Simulation summary

[EAM (force field)] Pt4AgTiCu4 (Pmmm) (remark: doubtful: it relaxed to a cell whose proportions differ from the given one's by over 8%): transverse speed of sound in a polycrystal = 1.856 km/s, elastic Debye temperature = 259.3 K
[r2SCAN] monoclinic ordered BeSiP1.5As0.5 (C2, monoclinic): transverse speed of sound in a polycrystal = 5.012 km/s, elastic Debye temperature = 637.7 K